{"formula": "a-InGaZnO (In:Ga:Zn = 2:1:1)", "case": "O atom (bonded to 1 In, 1 Ga and 1 Zn; 3.17 Å from the defect) at an O vacancy (charge +2; the missing O was bonded to 2 In and 2 Zn; nearest metals Zn at 2.2 Å, Zn at 2.4 Å, In at 2.5 Å, In at 2.7 Å and Ga at 2.9 Å)", "xc": "HSE06 on r2SCAN geometries", "remark": "such values missed their lab check; a learned potential made the glass; includes a lasting rearrangement of the glass", "electric quadrupole coupling constant C_Q of the O-17 nucleus [MHz]": 6.19}
{"formula": "a-GaZnO (Ga:Zn = 1:2)", "case": "O atom (bonded to 2 Ga and 1 Zn; 2.72 Å from the defect) at interstitial H (charge -1; as H on metal; nearest metals Zn at 1.6 Å, Zn at 1.8 Å, Ga at 2.8 Å, Ga at 2.9 Å and Ga at 3.1 Å)", "xc": "r2SCAN", "remark": "such values missed their lab check; a learned potential made the glass; usually not the lowest form at this charge", "electric quadrupole coupling constant C_Q of the O-17 nucleus [MHz]": 5.16, "quadrupolar asymmetry parameter ηQ": 0.64}
{"formula": "a-InZnO (In:Zn = 1:1)", "case": "O atom (bonded to 1 In and 3 Zn; 2.42 Å from the defect) at interstitial H (charge +1; as a hydroxyl; nearest metals Zn at 2.3 Å, Zn at 2.5 Å, In at 2.6 Å, Zn at 2.9 Å and In at 2.9 Å)", "xc": "r2SCAN", "remark": "such values missed their lab check; a learned potential made the glass", "electric quadrupole coupling constant C_Q of the O-17 nucleus [MHz]": 1.21, "quadrupolar asymmetry parameter ηQ": 0.07}
{"formula": "InGaZnO4 (amorphous)", "case": "O atom (bonded to 2 Ga and 1 Zn at 1.88 to 1.94 Å), non-defective cell, melt-quench realization 3", "xc": "r2SCAN with semicore states", "remark": "such values missed their lab check; a learned potential made the glass", "electric quadrupole coupling constant C_Q of the O-17 nucleus [MHz]": 5.27}
{"formula": "amorphous In-Ga-Zn oxide (In:Ga:Zn = 1:1:4)", "case": "O atom (bonded to 1 In and 3 Zn at 1.89 to 2.48 Å), defect-free, quenched sample 4", "xc": "LAK on r2SCAN geometries", "remark": "such values missed their lab check; a learned potential made the glass", "electric quadrupole coupling constant C_Q of the O-17 nucleus [MHz]": 3.53}
{"formula": "amorphous In-Ga-Zn oxide (In:Ga:Zn = 1:3:2)", "case": "O atom (bonded to 1 Ga and 2 Zn; 3.55 Å from the defect) at interstitial H (charge -1; as a hydroxyl; nearest metals Ga at 2.4 Å, Ga at 2.5 Å, Ga at 2.5 Å, Ga at 2.7 Å and In at 3.3 Å)", "xc": "r2SCAN", "remark": "such values missed their lab check; a learned potential made the glass; it may ionize in a larger cell; metals trap two of the electrons, and in HSE06 such forms are almost never as stable as charge +1", "electric quadrupole coupling constant C_Q of the O-17 nucleus [MHz]": 5.30, "quadrupolar asymmetry parameter ηQ": 0.07}
{"formula": "a-InGaZnO (In:Ga:Zn = 5:1:3)", "case": "O atom (bonded to 3 In and 1 Ga at 1.88 to 2.23 Å), non-defective cell, melt-quench realization 3", "xc": "r2SCAN with semicore states", "remark": "such values missed their lab check; a learned potential made the glass", "electric quadrupole coupling constant C_Q of the O-17 nucleus [MHz]": -2.33}
{"formula": "a-InGaO (In:Ga = 1:5)", "case": "O atom (bonded to 1 In and 3 Ga; 2.96 Å from the defect) at interstitial H (charge -1; as a hydroxyl; nearest metals Ga at 2.5 Å, In at 2.5 Å, Ga at 2.5 Å, Ga at 2.8 Å and In at 2.9 Å)", "xc": "r2SCAN", "remark": "such values missed their lab check; a learned potential made the glass; metals trap two of the electrons, and in HSE06 such forms are almost never as stable as charge +1", "electric quadrupole coupling constant C_Q of the O-17 nucleus [MHz]": -2.20, "quadrupolar asymmetry parameter ηQ": 0.75}
{"formula": "amorphous In-Ga-Zn oxide (In:Ga:Zn = 4:1:1)", "case": "O atom (bonded to 4 In; 1.79 Å from the defect) at an O vacancy (charge +2; the missing O was bonded to 2 In and 2 Zn; nearest metals In at 2.0 Å, Zn at 2.4 Å, In at 2.7 Å, Zn at 2.8 Å and In at 3.4 Å)", "xc": "r2SCAN", "remark": "such values missed their lab check; a learned potential made the glass; includes a lasting rearrangement of the glass", "electric quadrupole coupling constant C_Q of the O-17 nucleus [MHz]": 3.83, "quadrupolar asymmetry parameter ηQ": 0.50}
{"formula": "a-InGaZnO (In:Ga:Zn = 3:1:2)", "case": "O atom (bonded to 4 In at 2.12 to 2.36 Å), non-defective cell, melt-quench realization 3", "xc": "r2SCAN", "remark": "such values missed their lab check; a learned potential made the glass", "electric quadrupole coupling constant C_Q of the O-17 nucleus [MHz]": 3.00, "quadrupolar asymmetry parameter ηQ": 0.26}
{"formula": "a-InGaZnO (In:Ga:Zn = 4:2:3)", "case": "O atom (bonded to 3 In at 2.08 to 2.10 Å), non-defective cell, melt-quench realization 2", "xc": "r2SCAN with semicore states", "remark": "such values missed their lab check; a learned potential made the glass", "electric quadrupole coupling constant C_Q of the O-17 nucleus [MHz]": 5.67}
{"formula": "amorphous In-Ga-Zn oxide (In:Ga:Zn = 2:1:2)", "case": "O atom (neighbours Zn at 1.88 Å (which has 3 O), Zn at 1.94 Å (4 O), In at 2.03 Å (6 O); 3.02 Å from the defect) at an O vacancy (charge 0; the missing O was bonded to 1 In and 3 Zn; nearest metals Zn at 1.5 Å, Zn at 1.6 Å, In at 2.0 Å, Zn at 3.1 Å and Ga at 3.6 Å)", "xc": "r2SCAN", "remark": "such values missed their lab check; a learned potential made the glass", "electric quadrupole coupling constant C_Q of the O-17 nucleus [MHz]": 4.46, "quadrupolar asymmetry parameter ηQ": 0.71}
{"formula": "amorphous In-Zn oxide (In:Zn = 1:2)", "case": "O atom (bonded to 4 In; 3.19 Å from the defect) at an O vacancy (charge 0; the missing O was bonded to 3 In and 1 Zn; nearest metals In at 1.2 Å, Zn at 2.1 Å, In at 2.3 Å, In at 3.1 Å and In at 3.2 Å)", "xc": "LAK on r2SCAN geometries", "remark": "such values missed their lab check; a learned potential made the glass; the structure isn't a minimum in HSE06", "electric quadrupole coupling constant C_Q of the O-17 nucleus [MHz]": 4.31}
{"formula": "a-InGaZnO (In:Ga:Zn = 1:3:6)", "case": "O atom (bonded to 1 Ga and 3 Zn; 3.90 Å from the defect) at interstitial H (charge +1; as a hydroxyl; nearest metals Ga at 2.4 Å, In at 2.6 Å, In at 2.6 Å, Zn at 2.7 Å and Zn at 2.9 Å)", "xc": "HSE06 on r2SCAN geometries", "remark": "such values missed their lab check; a learned potential made the glass", "electric quadrupole coupling constant C_Q of the O-17 nucleus [MHz]": -1.14}
{"formula": "a-InGaZnO (In:Ga:Zn = 1:1:2)", "case": "O atom (neighbours Zn at 1.84 Å (which has 4 O), Zn at 1.98 Å (4 O), Zn at 2.03 Å (4 O), In at 2.24 Å (5 O); 2.6 Å from the defect) at an O vacancy holding two H (charge 0; as two H on metals; the missing O was bonded to 2 In and 2 Zn; nearest metals Zn at 2.1 Å, Zn at 2.2 Å, In at 2.2 Å, In at 2.5 Å and Zn at 3.5 Å)", "xc": "LAK on r2SCAN geometries", "remark": "such values missed their lab check; a learned potential made the glass", "electric quadrupole coupling constant C_Q of the O-17 nucleus [MHz]": 2.37, "quadrupolar asymmetry parameter ηQ": 0.85}
{"formula": "a-InGaO (In:Ga = 1:1)", "case": "O atom (bonded to 1 In and 2 Ga; to 2 In and 2 Ga without the defect; 3.54 Å from the defect) at an O vacancy holding two H (charge 0; as two H on metals; the missing O was bonded to 1 In and 2 Ga; nearest metals Ga at 1.8 Å, In at 2.1 Å, Ga at 2.9 Å, Ga at 3.0 Å and Ga at 3.3 Å)", "xc": "HSE06 on r2SCAN geometries", "remark": "such values missed their lab check; a learned potential made the glass; includes a lasting rearrangement of the glass", "electric quadrupole coupling constant C_Q of the O-17 nucleus [MHz]": 4.87}